{"compound": "CdMg₂S₃", "space_group": "#36", "method": "r2SCAN meta-GGA", "heat of formation [eV/atom]": -1.38}
{"compound": "Y4GaGe3", "space_group": "Pmm2", "method": "r2SCAN meta-GGA", "total magnetic moment per atom [μB/atom]": 0.00}
{"compound": "Hf2B3", "space_group": "Cmcm", "method": "DFT-LDA", "shear modulus [GPa]": 215, "elastic modulus [GPa]": 498}
{"compound": "Hf₂NZn", "space_group": "#63", "method": "r2SCAN meta-GGA", "Wulff shape elongation": 1.02, "Wulff shape flatness": 1.128, "proportion of the equilibrium particle surface occupied by the dominant facet type [%]": 29, "area-weighted mean surface energy from the Wulff construction [J m⁻²]": 1.86, "5 nm particle formation energy [eV/atom]": -0.869, "equilibrium crystal shape (ECS) sphericity Ψ": 0.93}
{"compound": "AlGa₃P₄(310)", "space_group": "#215", "method": "r²SCAN+rVV10", "γ_surf [J m⁻²]": 1.32}
{"compound": "C₄Ta₃Zr", "space_group": "#65", "method": "r2SCAN meta-GGA", "heat of formation [eV/atom]": -0.79}
{"compound": "AsBiNiO₅(001)", "space_group": "#2", "method": "r²SCAN+U", "γ_surf [J m⁻²]": 0.70}
{"compound": "HfTi5C4", "space_group": "C2/m", "system": "(101) surface", "method": "r2SCAN meta-GGA", "r2SCAN-calculated energy of nondissociative adsorption of H₂O [eV]": -1.24}